Li2PtH6 (Fm-3m) by OFR2 -> calculated bandgap 2.94 eV